## missing O atom with N added, near the boundary of amorphous Al2O3 on amorphous InGaZn4O7, 0.2 Å into the amorphous InGaZn4O7 from interface 2
r²SCAN results
remark: one site in one model; a lower structure may be missing; includes a wider rearrangement of the stack; not checked against measurements
passivation reaction energy (negative if exothermic) exchanging atoms with N2 molecules (Fermi level at mid-gap of amorphous InGaZn4O7): 1.31 eV
passivation reaction energy (negative if exothermic) from NH3, releasing 3/2 H2 (Fermi level at mid-gap of amorphous InGaZn4O7): 2.30 eV

## missing O atom with N added, near the boundary of amorphous HfO2 on amorphous In2O3, 2.0 Å into the amorphous HfO2 from interface 1
r²SCAN results
remark: one site in one model; a lower state of another sort isn't counted; a lower structure may be missing; the defect moves or rebonds away from this site; includes a wider rearrangement of the stack; not checked against measurements
passivation reaction energy (negative if exothermic) exchanging atoms with N2 molecules (Fermi level at mid-gap of amorphous In2O3): 0.83 eV
passivation reaction energy (negative if exothermic) from NH3, releasing 3/2 H2 (Fermi level at mid-gap of amorphous In2O3): 1.82 eV